{"formula": "XeF2/chlorinated m-HfO2(-111) with 2.3 terminal + 6.9 bridging Cl nm⁻²", "case": "coverage 0.76 per nm², reacted: split into Xe (unbound) and 2 × F (on Hf), 2 Xe-F bonds opened", "xc": "r²SCAN+rVV10", "remark": "not checked against measurements; other products may be lower", "E_ads for reactive adsorption from the gas phase (negative if exothermic) [eV]": -3.33}
{"formula": "HI adsorbed on bare Cu(111)", "case": "coverage 1.14 per nm², reacted: split into I (on Cu) and H (on Cu), 1 I-H bond opened", "xc": "r²SCAN+rVV10", "remark": "this method missed its lab check; other products may be lower", "E_ads for reactive adsorption from the gas phase (negative if exothermic) [eV]": -2.35}
{"formula": "InMe3 adsorbed on Si0.5Ge0.5(100)-(2×1), with one H on each dimer atom", "case": "coverage 0.82 per nm², reacted: split into InCH3 (on Ge) and 2 × CH3 (on Si), 2 In-C bonds opened", "xc": "HSE06-D3//r²SCAN+rVV10", "remark": "not checked against measurements; one random arrangement of the alloy; other products may be lower", "E_ads for reactive adsorption from the gas phase (negative if exothermic) [eV]": -1.06}
{"formula": "MeCHO adsorbed on amorphous SiO2 with 2.1 OSiMe3 and 2.1 OH per nm²", "case": "coverage 0.69 per nm², reacted: C3H7O (with CH3 from the surface, on Si)", "xc": "r²SCAN+rVV10", "remark": "not checked against measurements; one small patch, and a learned potential made the glass; the surface is metastable, as it has a lower form; other products may be lower", "E_ads for reactive adsorption from the gas phase (negative if exothermic) [eV]": -1.87}